Simulation summary

According to r2SCAN+rVV10//rev-vdW-DF2, RhSi (Pnma) (remark: not checked against measurements) has a harmonic-level free energy change on formation from the elements at 200 °C of -0.849 eV atom⁻¹, a harmonic-level free energy change on formation from the elements at 300 °C of -0.848 eV atom⁻¹ and a harmonic-level free energy change on formation from the elements at 400 °C of -0.848 eV atom⁻¹.